With optB88-vdW, we obtain for InGa<sub>2</sub>SbAs<sub>2</sub> (P3m1) a ΔE<sub>f</sub> of -0.21 eV per atom.
With r2SCAN, we obtain for η2-AlCu (C2/m) (C2/m starting geometry) a ΔE<sub>f</sub> of -0.24 eV per atom. Measurements on AlCu (C2/m) find a formation enthalpy of -9.8 kcal/mol (298 K).
Calculations on TaMoSe<sub>2</sub>Te<sub>2</sub> (P-6m2) with PBE+D3(BJ) yield a ΔE<sub>f</sub> of -0.44 eV per atom.
With r2SCAN+rVV10, we obtain for Ga<sub>4</sub>GeTe<sub>7</sub> (P-3m1) a ΔE<sub>f</sub> of -0.19 eV per atom.